{"formula": "nitrided Si(001)/SiO2 stack", "case": "added N atom (bonded to 1 H at 1.02 Å and 2 Si at 1.71 to 1.73 Å; 0.8 Å into the Si from the interface) at a regular Si-Si bond with added NH (charge 0; 0.8 Å into the Si from the interface) in a stack", "xc": "PBEsol ΔSCF on HSE06 geometries", "remark": "atoms' shifts narrowly missed their lab check; one small model of the interface", "N 1s BE (vs. Si VBM, calibrated to one measured peak) [eV]": 397.52}
{"formula": "reaction AlH3(N(CH3)3)* → AlH2(N(CH3)3)* + H* on Al-terminated Al3Ti(110) precovered with 7.1 Br per nm²", "case": "1.4 nm² cell", "xc": "optB88-vdW//rev-vdW-DF2", "remark": "the same calculation in rev-vdW-DF2 missed its lab check on clean surfaces' barriers; the layer has a lower arrangement that the search missed; the surface itself rearranges; the layer rearranges into a higher form than its reference, and a lower one may exist; the search may have missed a lower arrangement of the layer; may include a further rebuilding of the surface; it binds differently on the clean surface", "change in transition-state energy from the clean surface, with both energies relative to the gas [eV]": 0.47}